First-principles data

r2SCAN predicts that Rb$_2$SCl$_6$ in No. 225 (uniaxial strain ε = -0.5% along [111]) has a lowest optical phonon at the zone centre (negative if imaginary) of 52.88 cm⁻¹, a mean electronic relative permittivity of 3.463, a long-wavelength refractive index (mean over directions) of 1.861 and a birefringence (extraordinary less ordinary index) of 0.005. MGGAC predicts that B$_3$P$_2$N in No. 156 has an electron effective mass of 0.52 electron masses. SevenNet-l3i5 (machine-learned potential) predicts that W2Mo4Co3Ru in Amm2 has a volume of 14.3 Å³ per atom. rSCAN predicts that In$_4$SbBi$_3$ in No. 215 has a volume of 37.9 Å³ per atom. LDA gives Bi$_2$CdTe$_2$Se$_2$ in No. 5 (remark: doubtful: it includes the strain energy of another functional's geometry) a formation energy of -0.17 eV per atom. HSE06 predicts that LiCa$_4$Ga$_3$N$_6$ (lithium calcium gallium nitride) in No. 229 has a theoretical smallest direct gap of 2.152 eV, a hole mass (harmonic mean over directions) of 0.742 m_e, a shear modulus (Hill average) of 35.07 GPa, a Young's modulus (Hill average) of 89.48 GPa, an elastic constant C11 of 121.9 GPa and an elastic constant C12 of 38.74 GPa. PBEsol gives ZnRh2Pt in I4/mmm a volume of 13.8 Å³ per atom. AM05 gives the Hf-W-Cu compound HfWCu in No. 129 a density of states within about 0.2 eV of the Fermi level of 0.457 states/eV per atom. LDA gives Hg$_7$S$_4$Se$_3$ in No. 160 a volume of 26.2 Å³ per atom. r2SCAN gives AlNbO$_4$ (aluminium niobate) in No. 119 (Imm2 starting structure) a formation energy of -3.00 eV per atom. r2SCAN gives ordered Ga$_{0.8}$Al$_{0.2}$P in No. 82 a hole mass (harmonic mean over directions) of 0.255 m_e. RS-DDH+SOC predicts that InBiSb$_2$S$_6$ in No. 8 (4 GPa) has a theoretical band gap of 0.78 eV.